## tetragonal Pd2CuSn (P4/mmm, #123)
OFR2 results
atomic volume: 15.1 Å^3/atom

## trigonal PbGe2SSe2 (P3m1, #156)
DFT (PBEsol) results
atomic volume: 22.9 Å^3/atom